formula; symmetry; method; CBM effective mass [m_e]
double perovskite RuCoLa₂O₆; -; r²SCAN+U; 5.40
ZrCu₂Te₂Se; #12; DFT-r2SCAN; 0.83
PdAs₂F₈; #12; r²SCAN+rVV10; 1.70
monoclinic bismuth chromite; -; r²SCAN+U; 0.40
MgNiCm₂O₆; #148; r²SCAN+U; 2.20
MoTh₃N₆; #36; DFT-r2SCAN; 3.10
SrCaVP₂O₈; #2; r²SCAN+U; 0.74
BePbK₂Br₆; #146; r²SCAN+rVV10; 0.97